AM05 run on Zr2Ta3Al (space group Cmmm) (remark: doubtful: it includes the strain energy of another functional's geometry) finished: mixing enthalpy with respect to Cmmm Ta5Al and Cmmm Zr5Al = 113.9 meV atom⁻¹